DFT results

amorphous InGaZnO4 of low density (5.24 g/cm³), O atom (bonded to 2 In and 1 Zn; to 3 In and 1 Zn without the defect; 3.07 Å from the defect) at an O vacancy (charge +2; the missing O was bonded to 1 In, 1 Ga and 1 Zn; nearest metals Zn at 2.2 Å, Ga at 3.0 Å, Zn at 3.4 Å, In at 3.4 Å and Zn at 3.4 Å)
functional: r²SCAN
remark: such values missed their lab check; a learned potential made the glass; the structure isn't a minimum in HSE06; includes a lasting rearrangement of the glass
¹⁷O C_Q: 5.09 MHz
EFG asymmetry parameter η: 0.55

methylated amorphous SiO2 with 2.8 Si-CH3/nm² and 1.4 OH/nm² (model of SiOCH), ethanol adsorbed, surface cell area 1.45 nm², p = 10 Pa
functional: transition-state theory on r2SCAN+rVV10
remark: not checked against measurements; one patch of a glass that a learned potential made; the slab may have a lower form
log10 θeq of the intact molecule at 250 °C, neglecting reactions: -5.6